DFT results

According to DFT (r2SCAN), the (11-24) surface of Li2VMo3N6 (P63/mcm) has a work function of 3.9 eV. At the r2SCAN+U level, Mg4V3O7 (I4/mmm) shows an energy of formation of -2.6 eV/atom.